- amorphous Al2O3 with 7.2 OH per nm², surface O atom (bonded to H, and to C of the adsorbate; donating an H bond to O; 1.1 Å below the adsorbate-free surface's top heavy atom) beside reacted HCHO (turned into CH3O2 (with OH from the slab, on Al)), coverage 0.90 per nm²: PBEsol ΔSCF on r2SCAN+rVV10 geometries (remark: one small patch, and a learned potential made the glass; the surface is metastable, as it has a lower form; other products may be lower) core-level O 1s binding energy (from the vacuum level of the adsorbate-free surface, calibrated to one measured line) 537.65 eV, core-level O 1s binding-energy shift (relative to the substrate's own line) 1.61 eV
- KNbO₃(001) thin-film capacitor (polar tetragonal P4mm phase) with Co-terminated CoAl(001) electrodes at zero bias (short circuit), 17 cation planes thick, ending in KO, CsCl-type CoAl strained to fit the film, abrupt single-domain model, planes counted from the interface that the polarization points away from: r2SCAN+rVV10 (remark: not checked against measurements) out-of-plane polar cation-anion offset in cation plane 13 0.06 Å, out-of-plane polar cation-anion offset in cation plane 14 0.11 Å, out-of-plane polar cation-anion offset in cation plane 15 0.04 Å, out-of-plane polar cation-anion offset in cation plane 16 0.13 Å, out-of-plane polar cation-anion offset in cation plane 17 -0.21 Å
- Al(CH₂CHCH₂)* → Al* + CH₂CHCH₂* on the Al/Co-terminated CoAl(110) surface: RPBE//rev-vdW-DF2 activation barrier from the adsorbed reactant 0.90 eV
- I-loss channel forming TeI₃⁻ in DEA to gaseous TeI₄: B2GP-PLYP-D3(BJ)//ωB97X-D3(BJ) (remark: not checked against measurements) thermochemical threshold energy at 0 K -2.57 eV
- underdense amorphous InGaZnO₄ of density 5.53 g/cm³, O atom (bonded to 3 In and 1 Zn; 3.80 Å from the defect) at interstitial H (charge +1; as a hydroxyl; nearest metals In at 2.6 Å, In at 2.6 Å, Zn at 2.8 Å, Ga at 3.0 Å and Ga at 3.0 Å): r2SCAN (remark: not checked against measurements; a learned potential made the glass; without the cell's charged background, about 0.2 eV higher per unit of positive charge; with the core hole its sign may differ) initial-state O 1s binding-energy shift (relative to its element's mean in the defect-free film) -0.01 eV, initial-state O 1s binding-energy shift (relative to the same atom without the defect) 0.19 eV
- a-SiO₂ (4.1 OH/nm²), reaction O-[C5H15N2Si]* + Ru(EtCp)2 → O-Ru(EtCp)* + [C5H15N2Si]EtCp (Ru(EtCp)2 = bis(ethylcyclopentadienyl)ruthenium) at a full inhibitor layer of tris(dimethylamino)(methyl)silane (bound by SiMe(NMe2)3 + H* → SiC5H15N2* + C2H7N; 1.4 per nm²), 1.45 nm² cell: r2SCAN+rVV10 (remark: not checked against measurements; from a constrained structure, not a true saddle; one patch of a glass that a learned potential made; the slab has a lower form) transition-state energy (relative to the separated reactants) 3.95 eV, activation barrier (from the adsorbed state) 4.85 eV
- gaseous InCl2Br⁺, doublet, cation of: bromodichloroindium: ωB97X-D3(BJ) zero-point energy 0.080 eV
- GaAs (gallium(III) arsenide), arsenic vacancy, charge +1, atom: Ga with 3 As at 2.40 Å, 2.9 Å from the defect: HSE06 ΔSCF on r2SCAN geometries (remark: such values missed their lab check, which had only other elements; one k-point can split like atoms by about 0.3 eV) core-level Ga 2p binding-energy shift (relative to the perfect crystal) 0.79 eV
- clean CoSi₂(111) surface with Si–Co–Si trilayer termination, Cl atom (bonded to Si and Co of the surface) of reacted TiCl4 (split into Cl3Ti (on Co and Si) and Cl (on Co and Si)), coverage 0.91 per nm²: RPBE ΔSCF on r2SCAN+rVV10 geometries (remark: its lab check passed, but had no case like this; other products may be lower) core-level Cl 2p3/2 binding energy (from the Fermi level, calibrated to one measured line) 198.93 eV
- gas-phase reaction WCl5(NH2Me) → WCl5 + MeNH2: PBE0-D3(BJ) W-N distance to the leaving ligand in the reactant 2.267 Å, total Wiberg-Mayer bond order to the leaving ligand 0.39, relaxed force constant of the bond that breaks 133 N/m, Bader charge on the leaving ligand in the reactant 0.16 e, electronic dissociation energy to unrelaxed fragments 186 kJ/mol
- dissociative attachment process e + IrF₃ → F⁻ + IrF₂ in the gas phase: B2GP-PLYP-D3(BJ)//ωB97X-D3(BJ) (remark: not checked against measurements) thermochemical threshold energy at 0 K -0.31 eV
- NiAl (nickel monoaluminide) [#221], under a constant hydrostatic pressure of 8 GPa, in tension along [100], other stresses relaxed, stress and strain counted from the hydrostatic state: PBEsol (remark: past the first instability in r2SCAN) true tensile stress (at 70% tensile strain) 49.3 GPa